Computed values

## MgIn3Sb3Te (R3m, rhombohedral), (11-20) surface plane
r2SCAN+rVV10 results
surface energy: 0.51 J/m2

## Mg2IrSn intermetallic (P63/mmc, hexagonal), (10-11) surface plane
r2SCAN results
surface energy: 1.21 J/m2

## gallium telluride (Ga2Te5) (C2/m, monoclinic), (001) surface plane
r2SCAN+rVV10 results
surface energy: 0.15 J/m2

## Sn2SbAs3 (Immm, orthorhombic), (105) surface plane
LDA results
surface energy: 0.54 J/m2

## PbSn2O6 (P42/mnm), (100) surface
r2SCAN results
surface energy: 1.25 J/m2

## Mg2Nb2Ag5In intermetallic (P4mm, tetragonal), (110) surface plane
PBEsol results
surface energy: 1.19 J/m2

## WB2S4 (P3m1, trigonal), (0001) surface plane
r2SCAN+rVV10 results
surface energy: 0.18 J/m2

## cesium zirconium telluride (Cs2ZrTe3) (P21/c, monoclinic), (021) surface plane
r2SCAN results
surface energy: 0.25 J/m2

## TiFeCo2 intermetallic (Fm-3m, cubic), (331) surface plane
r2SCAN results
surface energy: 2.67 J/m2

## Li3AuZnAlAs3 (C2221, orthorhombic), (110) surface plane
r2SCAN results
surface energy: 0.57 J/m2

## barium platinum hafnium oxide (Ba8PtHf7O24) (P-3m1, trigonal), (10-12) surface plane
r2SCAN+rVV10 results
surface energy: 1.33 J/m2

## scandium sulfide (Sc3S4) (Cmmm, orthorhombic), (100) surface plane
r2SCAN results
surface energy: 0.63 J/m2

## Cu4Hg2Zn intermetallic (R-3, rhombohedral), (10-11) surface plane
r2SCAN results
remark: perhaps lowered by a distortion
surface energy: 0.94 J/m2

## Be3SiP2Se2 (P-4m2, tetragonal), (100) surface plane
r2SCAN results
remark: may be polar
surface energy: 0.96 J/m2

## LiCaCuSiS4 (I-4, tetragonal), (001) surface plane, same orientation, cut at a different position
r2SCAN results
remark: may be polar
surface energy: 0.79 J/m2

## LuPtSn intermetallic (F-43m, cubic), (110) surface plane
r2SCAN results
surface energy: 1.28 J/m2

## SiS2F12 (R-3, rhombohedral), (01-18) surface plane
r2SCAN+rVV10 results
surface energy: 0.14 J/m2

## Ag2ZnSiTe4 (I-4, tetragonal), (110) surface plane
r2SCAN results
surface energy: 0.42 J/m2

## hafnium arsenide (Hf3As4) (I-43d, cubic), (211) surface plane
r2SCAN results
surface energy: 0.89 J/m2

## Sn2SbTe3 (P-3m1, trigonal), (01-12) surface plane
r2SCAN results
surface energy: 0.15 J/m2

## CaSiN2 (Pna21, orthorhombic), (100) surface plane
r2SCAN results
surface energy: 1.30 J/m2

## Cs4Te3SeS2 (P1), (10-1) surface
r2SCAN+rVV10 results
surface energy: 0.26 J/m2

## Tm3Mg11 (Immm), (123) surface
r2SCAN results
surface energy: 0.89 J/m2

## TaAu2 intermetallic (I4/mmm, tetragonal), (001) surface plane
r2SCAN+rVV10 results
surface energy: 1.83 J/m2